## a-InGaZnO (In:Ga:Zn = 5:1:6), Zn atom (bonded to 4 O; 3.59 Å from the defect) at an O vacancy (charge 0; the missing O was bonded to 2 In and 2 Zn; nearest metals In at 1.7 Å, Zn at 1.7 Å, In at 2.4 Å, Zn at 2.7 Å and Zn at 3.1 Å)
HSE06 on r2SCAN geometries results
remark: such values missed their lab check; a learned potential made the glass
quadrupole coupling C_Q of ⁶⁷Zn: 17.9 MHz

## amorphous Ga-Zn oxide (Ga:Zn = 5:1), Zn atom (bonded to 4 O; 3.26 Å from the defect) at an O vacancy with one H 2.1 Å away (charge -1; as H on metal; the missing O was bonded to 3 Ga; the metals nearest to the vacant site are Ga at 1.5 Å, Ga at 1.6 Å, Ga at 2.1 Å, Ga at 3.2 Å and Zn at 3.3 Å)
HSE06 on r2SCAN geometries results
remark: such values missed their lab check; a learned potential made the glass; metals trap two of the electrons
quadrupole coupling C_Q of ⁶⁷Zn: -13.9 MHz

## amorphous ternary oxide containing indium and zinc in a mole ratio of 1 to 3, Zn atom (bonded to 4 O at 1.93 to 2.02 Å), defect-free, quenched sample 7
DFT (r2SCAN) results
remark: such values missed their lab check; a learned potential made the glass
quadrupole coupling C_Q of ⁶⁷Zn: 17.6 MHz
field-gradient asymmetry η: 0.52

## amorphous In-Ga-Zn oxide (In:Ga:Zn = 2:1:3), Zn atom (bonded to 4 O; 3.79 Å from the defect) at an O vacancy (charge +2; the missing O was bonded to 3 In and 1 Zn; nearest metals In at 2.3 Å, In at 2.3 Å, In at 2.4 Å, Zn at 2.8 Å and Zn at 3.3 Å)
LAK on r2SCAN geometries results
remark: such values missed their lab check; a learned potential made the glass
quadrupole coupling C_Q of ⁶⁷Zn: 19.6 MHz

## amorphous ternary oxide containing gallium and zinc in a mole ratio of 1 to 1, Zn atom (bonded to 4 O at 1.91 to 2.14 Å), defect-free, quenched sample 8
DFT (r2SCAN) results
remark: such values missed their lab check; a learned potential made the glass
quadrupole coupling C_Q of ⁶⁷Zn: 28.6 MHz
field-gradient asymmetry η: 0.57

## amorphous In-Ga-Zn oxide (In:Ga:Zn = 1:2:1), Zn atom (bonded to 4 O; 2.49 Å from the defect) at interstitial H (charge -1; as a hydroxyl; nearest metals Zn at 2.5 Å, Zn at 2.5 Å, Ga at 2.6 Å, Ga at 2.6 Å and Ga at 2.9 Å)
HSE06 on r2SCAN geometries results
remark: such values missed their lab check; a learned potential made the glass; metals trap two of the electrons, and in HSE06 such forms are almost never as stable as charge +1; includes a lasting rearrangement of the glass; the sign means little, as η is near 1
quadrupole coupling C_Q of ⁶⁷Zn: 10.8 MHz

## amorphous In-Ga-Zn oxide (In:Ga:Zn = 1:3:6), Zn atom (bonded to 4 O; 2.65 Å from the defect) at an O vacancy (charge 0; the missing O was bonded to 1 Ga and 3 Zn; nearest metals Zn at 1.5 Å, Ga at 1.6 Å, Zn at 2.0 Å, Zn at 2.7 Å and Zn at 3.5 Å)
DFT (r2SCAN) results
remark: such values missed their lab check; a learned potential made the glass; the sign means little, as η is near 1
quadrupole coupling C_Q of ⁶⁷Zn: 29.5 MHz
field-gradient asymmetry η: 0.93

## amorphous In-Ga-Zn oxide (In:Ga:Zn = 5:1:3), Zn atom (bonded to 4 O; 3.53 Å from the defect) at an O vacancy holding one H (charge -1; as H on metal; the missing O was bonded to 2 In and 2 Zn; nearest metals In at 1.6 Å, In at 2.0 Å, Zn at 2.1 Å, Zn at 3.2 Å and Zn at 3.5 Å)
HSE06 on r2SCAN geometries results
remark: such values missed their lab check; a learned potential made the glass; metals trap two of the electrons, and in HSE06 such forms are almost never as stable as charge +1
quadrupole coupling C_Q of ⁶⁷Zn: 28.6 MHz

## amorphous ternary oxide containing gallium and zinc in a mole ratio of 1 to 2, Zn atom (bonded to 4 O; 3.50 Å from the defect) at an O vacancy (charge +2; the missing O was bonded to 1 Ga and 2 Zn; nearest metals Zn at 2.4 Å, Ga at 2.4 Å, Zn at 3.0 Å, Zn at 3.2 Å and Zn at 3.5 Å)
DFT (r2SCAN) results
remark: such values missed their lab check; a learned potential made the glass; the sign means little, as η is near 1
quadrupole coupling C_Q of ⁶⁷Zn: 31.5 MHz
field-gradient asymmetry η: 0.92

## amorphous In-Zn oxide (In:Zn = 1:5), Zn atom (bonded to 4 O; 2.83 Å from the defect) at interstitial H (charge +1; as a hydroxyl; nearest metals Zn at 2.4 Å, Zn at 2.4 Å, Zn at 2.5 Å, Zn at 2.8 Å and Zn at 2.8 Å)
HSE06 on r2SCAN geometries results
remark: such values missed their lab check; a learned potential made the glass
quadrupole coupling C_Q of ⁶⁷Zn: 25.7 MHz

## amorphous ternary oxide containing gallium and zinc in a mole ratio of 2 to 1, Zn atom (bonded to 4 O; 3.96 Å from the defect) at an O vacancy holding two H (charge +2; as one H on metal and a hydroxyl; the missing O was bonded to 2 Ga and 1 Zn; nearest metals Ga at 1.8 Å, Ga at 1.9 Å, Zn at 3.2 Å, Ga at 3.4 Å and Ga at 3.5 Å)
DFT (r2SCAN) results
remark: such values missed their lab check; a learned potential made the glass
quadrupole coupling C_Q of ⁶⁷Zn: -15.6 MHz
field-gradient asymmetry η: 0.19

## a-InGaZnO (In:Ga:Zn = 3:1:1), Zn atom (bonded to 4 O at 1.93 to 2.01 Å), defect-free, quenched sample 7
HSE06 on r2SCAN geometries results
remark: such values missed their lab check; a learned potential made the glass
quadrupole coupling C_Q of ⁶⁷Zn: 13.7 MHz

## amorphous Ga-Zn oxide (Ga:Zn = 1:5), Zn atom (bonded to 4 O; 3.49 Å from the defect) at interstitial H (charge -1; as a hydroxyl; nearest metals Zn at 2.4 Å, Zn at 2.6 Å, Zn at 2.7 Å, Zn at 2.7 Å and Zn at 2.7 Å)
DFT (r2SCAN) results
remark: such values missed their lab check; a learned potential made the glass; metals trap two of the electrons, and in HSE06 such forms are almost never as stable as charge +1; includes a lasting rearrangement of the glass
quadrupole coupling C_Q of ⁶⁷Zn: 37.3 MHz
field-gradient asymmetry η: 0.35

## a-InGaZnO (In:Ga:Zn = 1:1:4), Zn atom (neighbours O at 1.88, 2.08 and 2.11 Å; H at 1.63 Å; nearest metal Ga at 2.66 Å; 1.35 Å from the defect) at an O vacancy holding one H (charge -1; as H on metal; the missing O was bonded to 2 Ga and 2 Zn; nearest metals Zn at 1.3 Å, Ga at 1.9 Å, Ga at 2.4 Å, Zn at 2.5 Å and Zn at 2.9 Å)
DFT (r2SCAN) results
remark: such values missed their lab check; a learned potential made the glass; metals trap two of the electrons, and in HSE06 such forms are almost never as stable as charge +1
quadrupole coupling C_Q of ⁶⁷Zn: -33.7 MHz
field-gradient asymmetry η: 0.33

## amorphous ternary oxide containing indium and zinc in a mole ratio of 1 to 2, Zn atom (bonded to 4 O; 3.88 Å from the defect) (the higher in coupling of 2 such) at an O vacancy (charge 0; the missing O was bonded to 4 Zn; nearest metals Zn at 1.6 Å, Zn at 1.7 Å, Zn at 1.8 Å, Zn at 2.4 Å and Zn at 3.4 Å)
LAK on r2SCAN geometries results
remark: such values missed their lab check; a learned potential made the glass
quadrupole coupling C_Q of ⁶⁷Zn: 18.2 MHz

## amorphous In-Ga-Zn oxide (In:Ga:Zn = 1:3:2), Zn atom (bonded to 4 O; 2.42 Å from the defect) at interstitial H (charge +1; as a hydroxyl; nearest metals Ga at 2.3 Å, Zn at 2.4 Å, Zn at 2.5 Å, Zn at 2.7 Å and Ga at 2.9 Å)
HSE06 on r2SCAN geometries results
remark: such values missed their lab check; a learned potential made the glass; includes a lasting rearrangement of the glass
quadrupole coupling C_Q of ⁶⁷Zn: 15.7 MHz

## a-InGaZnO (In:Ga:Zn = 2:1:1), Zn atom (bonded to 4 O; 3.37 Å from the defect) at an O vacancy holding one H (charge +1; as H on metal; the missing O was bonded to 3 In and 1 Zn; nearest metals In at 2.0 Å, Zn at 2.0 Å, In at 2.3 Å, In at 2.4 Å and Ga at 3.2 Å)
DFT (r2SCAN) results
remark: such values missed their lab check; a learned potential made the glass
quadrupole coupling C_Q of ⁶⁷Zn: -29.2 MHz
field-gradient asymmetry η: 0.45

## amorphous In-Ga-Zn oxide (In:Ga:Zn = 2:3:1), Zn atom (bonded to 5 O; 3.60 Å from the defect) at an O vacancy holding one H (charge +1; as H on metal; the missing O was bonded to 1 In and 2 Ga; nearest metals Ga at 1.6 Å, In at 2.5 Å, Ga at 2.8 Å, Ga at 2.8 Å and In at 3.2 Å)
LAK on r2SCAN geometries results
remark: such values missed their lab check; a learned potential made the glass; includes a lasting rearrangement of the glass
quadrupole coupling C_Q of ⁶⁷Zn: -22.6 MHz

## amorphous InGaZnO4, Zn atom (bonded to 4 O; 3.92 Å from the defect) at an O vacancy with one H 2.3 Å away (charge +1; as H on metal; the missing O was bonded to 1 In, 1 Ga and 2 Zn; the metals nearest to the vacant site are Ga at 2.0 Å, Zn at 2.2 Å, Zn at 2.4 Å, In at 3.0 Å and Ga at 3.1 Å)
DFT (r2SCAN) results
remark: such values missed their lab check; a learned potential made the glass
quadrupole coupling C_Q of ⁶⁷Zn: 27.8 MHz
field-gradient asymmetry η: 0.20

## a-InGaZnO (In:Ga:Zn = 1:4:1), Zn atom (bonded to 4 O at 1.90 to 2.16 Å), defect-free, quenched sample 8
HSE06 on r2SCAN geometries results
remark: such values missed their lab check; a learned potential made the glass
quadrupole coupling C_Q of ⁶⁷Zn: -28.4 MHz

## a-InGaZnO (In:Ga:Zn = 1:1:2), Zn atom (bonded to 4 O; 3.86 Å from the defect) at an O vacancy holding one H (charge -1; as H on metal; the missing O was bonded to 2 In and 2 Zn; nearest metals Zn at 1.9 Å, In at 2.1 Å, Zn at 2.7 Å, In at 3.0 Å and Ga at 3.2 Å)
HSE06 on r2SCAN geometries results
remark: such values missed their lab check; a learned potential made the glass; metals trap two of the electrons, and in HSE06 such forms are almost never as stable as charge +1
quadrupole coupling C_Q of ⁶⁷Zn: 43.1 MHz